The (11-20) face of BaAg<sub>2</sub>MgV<sub>2</sub>O<sub>8</sub> in P-3 (top layer half a layer of O, then half a layer of O and O, from the bulk band edges) was studied in hybrid DFT (HSE06), where its electron affinity equals 2.78 eV.

Within DFT (r2SCAN), the (110) face of Be<sub>2</sub>SnSiP<sub>4</sub> in I-4 (top layer BeSnP<sub>2</sub>, then P, from the bulk band edges) is found to have an electron affinity of 4.22 eV.

The (111) surface of Ca2BiO4 in Fd-3m (ending in 2.5 O (out of 4 O) over 3 Ca, from the bulk band edges) was studied in DFT (r2SCAN), where its electron affinity equals 5.95 eV.

The (100) face of thoreaulite (SnTa<sub>2</sub>O<sub>6</sub>) (top layer half a layer of Sn, then O, from the bulk band edges) was studied in DFT (r2SCAN), where its electron affinity equals 2.80 eV.

The (010) face of (NH<sub>4</sub>)<sub>2</sub>VOF<sub>4</sub> in Pna2<sub>1</sub> (top layer H, then H (out of NH<sub>2</sub>), NH (out of NH<sub>2</sub>) and F, from the bulk band edges) was studied in r2SCAN+U+rVV10, where its electron affinity equals 2.11 eV.

Within DFT (r2SCAN), the (111) face of rock-salt CrN (top layer half a layer of Cr, then N, from the bulk band edges) is found to have an electron affinity of 3.95 eV.

Within hybrid DFT (HSE06), the (103) face of tetragonal LiErO<sub>2</sub> (top layer Li, then O and O, from the bulk band edges) (remark: 4f levels left out) is found to have an electron affinity of 0.30 eV.

The (210) face of cubic SrZrO<sub>3</sub> in Pm-3m (top layer SrO, then ZrO<sub>2</sub>, from the bulk band edges) was studied in DFT (r2SCAN), where its electron affinity equals 0.40 eV.

Within hybrid DFT (HSE06), the (10-11) surface of MgBe2N2 in P-3m1 (ending in Be over N, from the bulk band edges) is found to have an electron affinity of -0.91 eV.

The (101) face of Rb<sub>2</sub>RuO<sub>4</sub> in Pnma (top layer 2 O, then Rb, from the bulk band edges) was studied in DFT (r2SCAN), where its electron affinity equals 2.66 eV.

Within DFT (r2SCAN), the (100) face of Ga(SO<sub>4</sub>)F in P-1 (top layer half a layer of O, then S, half a layer of O and O, from the bulk band edges) is found to have an electron affinity of 5.27 eV.

The (01-12) face of BaNi<sub>2</sub>(PO<sub>4</sub>)<sub>2</sub> in R-3 (top layer O, then Ni, from the bulk band edges) was studied in r2SCAN+U, where its electron affinity equals 2.57 eV.

The (11-4) surface of Cu10Hg3Zn2Sn5S20 in C2 (ending in Hg3Zn2Sn5S10 over Cu10S10, from the bulk band edges) was studied in DFT (r2SCAN), where its electron affinity equals 5.09 eV.

Within hybrid DFT (HSE06), the (011) face of Sr<sub>2</sub>GeO<sub>4</sub> in P2<sub>1</sub>/c (top layer O, then O, O and Ge, from the bulk band edges) is found to have an electron affinity of 1.82 eV.

The (100) surface of InGa7O12 in P-1 (ending in O over Ga, O and Ga, from the bulk band edges) was studied in hybrid DFT (HSE06), where its electron affinity equals 5.25 eV.

Within DFT (r2SCAN), the (101) surface of BaBi2Ta2O9 in I4/mmm (ending in half a plane of O over TaO, O and O, from the bulk band edges) is found to have an electron affinity of 3.59 eV.

The (105) surface of Mg5Se4S in Immm (ending in Mg5Se4S over Mg5Se4S, from the bulk band edges) was studied in DFT (r2SCAN), where its electron affinity equals 2.70 eV.

The (101) surface of AgCuIn2Se4 in I-4 (ending in Se over In, from the bulk band edges) was studied in hybrid DFT (HSE06), where its electron affinity equals 5.02 eV.

The (001) surface of Sr3Si2As4 in C2/c (ending in Si over As, from the bulk band edges) was studied in hybrid DFT (HSE06), where its electron affinity equals 2.89 eV.

The (010) face of C<sub>10</sub>H<sub>12</sub>MnN<sub>2</sub>O<sub>6</sub> in C2/c (top layer 2 H (out of O<sub>2</sub>H<sub>2</sub>), then 2 O (out of O<sub>2</sub>H<sub>2</sub>) and 2 H, from the bulk band edges) was studied in r2SCAN+rVV10, where its electron affinity equals 2.11 eV.

Within DFT (r2SCAN), the (0001) face of CaMg<sub>2</sub>As<sub>2</sub> in P-3m1 (top layer Mg, then As, from the bulk band edges) is found to have an electron affinity of 2.10 eV.

The (01-12) face of Hf<sub>2</sub>Ru<sub>3</sub>Sb<sub>2</sub> in R3m (top layer Ru, then 2 Hf, from the bulk band edges) was studied in DFT (r2SCAN), where its electron affinity equals 3.09 eV.

Within hybrid DFT (HSE06), the (001) face of LiBeAs in P4/nmm (top layer Li, then As, from the bulk band edges) is found to have an electron affinity of 1.81 eV.

The (001) face of KAl<sub>2</sub>Br<sub>7</sub> in P2<sub>1</sub>/c (top layer Al, then Br, from the bulk band edges) was studied in r2SCAN+rVV10, where its electron affinity equals 2.62 eV.

Within hybrid DFT (HSE06), the (100) face of CeHf<sub>7</sub>O<sub>16</sub> in P-1 (top layer O, then O and 2 O, from the bulk band edges) is found to have an electron affinity of 2.76 eV.

The (110) surface of CaF2 in Fm-3m (ending in half a plane of CaF2 over CaF2, from the bulk band edges) was studied in DFT (r2SCAN), where its electron affinity equals -0.20 eV.

Within hybrid DFT (HSE06), the (101) face of chalcopyrite MgSnAs<sub>2</sub> (top layer half a layer of As, then Mg, As and Sn, from the bulk band edges) is found to have an electron affinity of 3.60 eV.

The (10-11) face of CaAl2Si2-type BaMg<sub>2</sub>As<sub>2</sub> (top layer Mg, then As, from the bulk band edges) was studied in r2SCAN+rVV10, where its electron affinity equals 2.39 eV.

Within r2SCAN+U, the (001) surface of Ca2Fe(PO4)2·4H2O in P-1 (ending in O over OH, from the bulk band edges) is found to have an electron affinity of 2.23 eV.

The (110) face of MgCd<sub>2</sub>S<sub>3</sub> in Cmc2<sub>1</sub> (top layer Cd<sub>2</sub>S<sub>2</sub>, then MgCdS<sub>2</sub>, from the bulk band edges) was studied in hybrid DFT (HSE06), where its electron affinity equals 4.04 eV.

The (111) surface of NiGaCr4Se8 in F-43m (ending in Ga over 4 Se, from the bulk band edges) was studied in hybrid DFT (HSE06), where its electron affinity equals 5.54 eV.

Within hybrid DFT (HSE06), the (100) face of Cd<sub>4</sub>TeSe<sub>3</sub> in Pmm2 (top layer Cd<sub>2</sub>Se<sub>2</sub>, then Cd<sub>2</sub>TeSe, from the bulk band edges) is found to have an electron affinity of 4.63 eV.